Calculated properties

formula	space group	system	functional	result
trigonal B$_2$AlP$_2$As	P3m1	-	PET-MAD-S 1.6 (machine-learned potential)	V/N 15.1 Å^3/atom
Cd2Zn2S3Se	P3m1	-	GGA-PBEsol	incompressibility 65 GPa
trigonal MoWS$_3$Se	P3m1	(0001) in-plane biaxial strain of -1%	PBE+D3(BJ)	lattice strain Δd/d$_0$ of the (0001) planes 0.355 %
Ta2Si3C5	R3m	-	MACE-MPA-0 (machine-learned potential)	V/N 11.9 Å^3/atom
rhombohedral ordered Ge$_{1.5}$Si$_{1.5}$N$_4$	R$\bar{3}$m	(0001) in-plane biaxial strain of +0.5%	PBE+D3(BJ)	hole effective mass m$_h$* harmonically averaged over directions 0.853 mₑ; energy relative to the unstrained structure 0.889 meV/atom; average in-plane stress (σ$_{xx}$ + σ$_{yy}$)/2 (tensile > 0) 3.300 GPa
TaVO5	I4mm	at 4 GPa	r²SCAN	computed direct gap E$_g$,dir 0.470 eV
WC-type chromium monocarbide	-	-	GGA-PBE	V/N 8.3 Å^3/atom
B2 RuGa	Pm-3m	-	GGA-PBEsol	density of states within about 0.2 eV of the Fermi energy 0.941 states/eV per atom; average electron speed at the Fermi level 4.625 10⁵ m/s